Calculated properties

Compound	Symmetry	Method	Modulus of elasticity in shear [GPa]	E-modulus [GPa]	observed
BiAlTeO6	Pna2_1	r²SCAN	96	240	-
Sr2Zr3N5	R-3m	r²SCAN	126	306	-
Mn6Ti8O25	Pm-3m	r2SCAN+rVV10	51	134	-
Sc7B2N5H2	R3m	r²SCAN	152	358	-
dysprosium oxide	R-3m	r²SCAN	44	120	Dy2O3 (Ia-3): Young's modulus 160 GPa (ceramic); Dy2O3 (Mn2O3 type, Ia-3): shear modulus 64.4 GPa (polycrystal, 298 K, resonance)
YZr4O9	P1	r2SCAN+rVV10	81	213	-
CaSmHf3N5	R3m	r²SCAN	144	350	-
La4Si4O13	P-1	r²SCAN	48	123	-
Sr3Pu2O7	Cmc2_1	r2SCAN+rVV10	46	122	-
NH4CuAl2(NH3)F8	P1	r²SCAN	23	57	-
TcSi	Pm-3m	r²SCAN	112	294	-
GaAl3Ge2SbAs3	R3m	r²SCAN	43	106	-
Cs2CaZrTe4	P2/m	r²SCAN	16	41	-
BaCrP	P4/nmm	r2SCAN+rVV10	13	32	-
Hf2SbAs	Amm2	r²SCAN	71	177	-
Ba3PdRu2O9	P6_3/mmc	r²SCAN	34	93	-
Li2GaTi2IrO8	P212121	r2SCAN+U	56	149	-
Be12CON6	R-3	r²SCAN	102	260	-
NdCu2O4	C2/c	r²SCAN	61	162	-
Bi2S	P-3m1	r2SCAN+rVV10	19	50	-
Hf4ZrN4	I4/m	r²SCAN	128	326	-
Nd4TeSe5	I-4	r²SCAN	31	79	-
TiTa3Co8Ga3Si	Pm-3m	r²SCAN	107	275	-
gamma′-Ni3Al	Pm-3m	r²SCAN	102	261	shear modulus 77.3 GPa (L1_2), Young's modulus 201 GPa (γ', polycrystalline average)
Zr3Ge4SbTe	Amm2	r²SCAN	52	121	-
Zr2TaSi2	Cmmm	r²SCAN	112	273	-
CaCu2O4	I4_1/a	r²SCAN	60	156	-
K5As4	P21/c	r2SCAN+rVV10	7	17	-
SrScHf2N4	Imma	r²SCAN	147	356	-
Ca6Hf13N19	R-3	r²SCAN	161	386	-
CsSc2Hf2N5	R-3m	r²SCAN	98	244	-
RaCd30S31	R-3	GGA-PBEsol	36	93	-